Calculated properties

Formula	Space group	System	Functional	Result
germanium carbide (GeC)	R3m, No. 160	-	r2SCAN meta-GGA	average volume per atom 11.9 A^3/atom
Bi4Ba5	Cmce, No. 64	at 0.5 GPa	HSE06 hybrid DFT	calculated Eg 0.48 eV